one S atom on free-standing monolayer h-BN with a Stone-Wales defect, the relaxed defect's two sides differ, and one is called the upper, where it lands from below | r²SCAN+rVV10 (remark: bonds of the sheet break open; the atom heals the defect) | z coordinate above the sheet's mid-plane: -1.97 Å | net Bader charge of sulfur: -1.22 e | S magnetic moment integrated in the PAW sphere: 0.00 μ_B | minimum interatomic distance d_min between guest sulfur and the sheet's boron: 1.83 Å | maximum atomic displacement Δr_max within the membrane: 0.82 Å | total spin magnetic moment: 0.00 μ_B